Simulation summary

La$_2$Ni$_3$IrSn$_4$ (P$\bar{4}$m2, No. 115) by r2SCAN → Fermi-level density of states g(E$_F$) in the presence of SOC 0.52 per eV per atom
ScHf$_2$ (C2/c, No. 15) by r2SCAN → Fermi-level density of states g(E$_F$) in the presence of SOC 0.79 per eV per atom, cohesive energy per atom with spin-orbit coupling (SOC) 5.35 eV/atom
Li$_3$Ir$_2$Ga$_3$ (R3m, No. 160) by r2SCAN → Fermi-level density of states g(E$_F$) in the presence of SOC 0.30 per eV per atom
TiTa$_2$Pd (P4mm, No. 99) by r2SCAN → Fermi-level density of states g(E$_F$) in the presence of SOC 0.79 per eV per atom
tetragonal Ba<sub>2</sub>CuO<sub>6</sub>Sb (I4/mmm, No. 139) by r2SCAN → Fermi-level density of states g(E$_F$) in the presence of SOC 0.07 per eV per atom
MoPt$_6$Zn (P4/mmm, No. 123) by r2SCAN → Fermi-level density of states g(E$_F$) in the presence of SOC 0.49 per eV per atom
HfTaIr$_2$ (P4/mmm, No. 123) by r2SCAN → Fermi-level density of states g(E$_F$) in the presence of SOC 0.67 per eV per atom, cohesive energy per atom with spin-orbit coupling (SOC) 7.35 eV/atom
ordered Hf$_{1.5}$Ti$_{0.5}$Rh (P4/mmm, No. 123) by r2SCAN → Fermi-level density of states g(E$_F$) in the presence of SOC 0.60 per eV per atom, cohesive energy per atom with spin-orbit coupling (SOC) 6.17 eV/atom
Ca$_2$PdAu$_3$Al$_4$ (P$\bar{4}$m2, No. 115) by r2SCAN → Fermi-level density of states g(E$_F$) in the presence of SOC 0.46 per eV per atom
Ta$_2$Cu (I4/mmm, No. 139) by r2SCAN → Fermi-level density of states g(E$_F$) in the presence of SOC 0.73 per eV per atom, cohesive energy per atom with spin-orbit coupling (SOC) 6.23 eV/atom
WPd5Ag2 (I4/mmm) by r2SCAN → Fermi-level density of states g(E$_F$) in the presence of SOC 0.72 per eV per atom
Th$_2$PuP$_3$ (Immm, No. 71) by r2SCAN → Fermi-level density of states g(E$_F$) in the presence of SOC 0.52 per eV per atom
Sc$_6$AuAs$_2$Se$_3$ (C2/m, No. 12) by r2SCAN → Fermi-level density of states g(E$_F$) in the presence of SOC 0.41 per eV per atom
CuTaNbTe$_4$ (Pm, No. 6) by r2SCAN → Fermi-level density of states g(E$_F$) in the presence of SOC 0.42 per eV per atom
NbMnNiPt (Pmmm, No. 47) by r2SCAN → Fermi-level density of states g(E$_F$) in the presence of SOC 0.31 per eV per atom, cohesive energy per atom with spin-orbit coupling (SOC) 5.23 eV/atom
HfZrS3 (C2/m) by r2SCAN → Fermi-level density of states g(E$_F$) in the presence of SOC 0.44 per eV per atom, cohesive energy per atom with spin-orbit coupling (SOC) 5.90 eV/atom